Calculated properties

CoGe2N2S2 in C2/m, No. 12, under 2 GPa | PBEsol+DMFT | largest lasting magnetic moment of any d shell in the paramagnetic regime 0.276 Bohr magnetons | largest instantaneous d-shell moment m_inst 1.332 Bohr magnetons | quasiparticle mass enhancement factor m*/mb 1.351
MgAl2SnO6 in R3, No. 146, +1.5% biaxial (0001) strain at constant perpendicular cell length | r²SCAN | mean nearest-neighbour distance 1.921 angstrom | shortest bond length from Mg to its first coordination sphere 2.065 angstrom | largest Mg–ligand distance in the first coordination shell 2.165 angstrom
C49 TiSi2 in Cmcm, +2% biaxial strain in the (100) plane | HSE06 | lowest Γ-point phonon frequency excluding acoustic modes (imaginary reported as negative) 196.8 cm⁻¹
Y6Co4NiPd in I4/mmm | GGA-PBEsol | volume 18.5 Å^3/atom
TiCu3 in I4/mmm, on the lattice of TiAl3 | GGA-PBEsol | lowest Γ-point phonon frequency excluding acoustic modes (imaginary reported as negative) 49.82 cm⁻¹
ordered Li3Sb0.5As0.5 in P4/nmm, No. 129, superlattice with 2/2 periodicity | GGA-PBEsol | volume 15.6 Å^3/atom
Rh3Ru in Pm-3m, No. 221 | HSE06 (remark: without LO-TO splitting) | highest-frequency Γ mode without LO–TO splitting 229 cm⁻¹
HfSn3SSe7 in P3m1, No. 156, +2.4% biaxial (0001) strain at constant perpendicular cell length | rVV10 | total energy per atom referenced to zero strain 11.37 meV per atom | ⟨σ∥⟩ (tension positive) 2.728 GPa
CaAl2SiGeO8 in P3 | LDA | direction-averaged optical dielectric constant 2.768 | n_avg (long-wavelength limit, mean over directions) 1.664 | birefringence Δn (ne − no) 0.001 [observed: CaAl2SiGeO8 (phase not stated): refractive index = 1.615 (at 589 nm, greatest principal value)]
WPt2Cu in Pmmm, No. 47 | r2SCAN+D3(BJ)-ATM | E_form -0.19 eV per atom
In2Al4P5As in P3m1, No. 156 | GGA-PBEsol | volume 22.4 Å^3/atom
Ta2NbSi6 in C222, No. 21 | MS-B86bl | density of states N(E) averaged over approximately EF ± 0.2 eV 0.339 states/eV per atom
ZnInAlS4 in I-4, No. 82, +3% (100) biaxial strain | r²SCAN | lowest Γ-point phonon frequency excluding acoustic modes (imaginary reported as negative) 89.85 cm⁻¹ | direction-averaged optical dielectric constant 5.051 | n_avg (long-wavelength limit, mean over directions) 2.247
ordered CoGa0.5Al0.5 in P4/mmm, No. 123 | revTPSS | volume 11.3 Å^3/atom
MoNiSi2 in P4/nmm, No. 129 | LDA | density of states N(E) averaged over approximately EF ± 0.2 eV 0.228 states/eV per atom
InB6P7 in Imm2, No. 44 | r²SCAN | volume 13.2 Å^3/atom
TaW2MoP4 in Amm2, No. 38 | r2SCAN+SOC | density of states N(E) averaged over approximately EF ± 0.2 eV 0.351 states/eV per atom
YPt5Al2 in I4/mmm | HSEsol | density of states N(E) averaged over approximately EF ± 0.2 eV 0.162 states/eV per atom
S in Cmcm, No. 63 | B1WC | computed Eg^dir 2.223 eV
Mg2CdSc6In3 in C2/m, No. 12 | AM05 (remark: doubtful: it includes the strain energy of another functional's geometry) | E_form -0.34 eV per atom
TaAg3 in P-6m2, No. 187 | optB88-vdW | density of states N(E) averaged over approximately EF ± 0.2 eV 0.474 states/eV per atom | average electron speed at the Fermi level 6.434 10⁵ m/s
HfZr2SiC4 in P3m1 | SevenNet-l3i5+D3(BJ) (machine-learned potential) | volume 14.8 Å^3/atom
Ba2GeSe4 in Ama2, No. 40 | SevenNet-0 (machine-learned potential) | polycrystalline shear modulus in the Voigt-Reuss-Hill approximation 7.81 GPa | polycrystalline Young's modulus (Hill) 21.00 GPa | Poisson's ratio (Voigt–Reuss–Hill average) 0.343 | polycrystalline longitudinal elastic wave velocity vl 2.653 km/s | speed of sound (shear waves, polycrystal) 1.296 km/s | Debye temperature derived from elastic moduli 134.0 K
La4CdNiO4 in Cmmm | PBEsol+DMFT | largest lasting magnetic moment of any d shell in the paramagnetic regime 0.964 Bohr magnetons | largest instantaneous d-shell moment m_inst 1.071 Bohr magnetons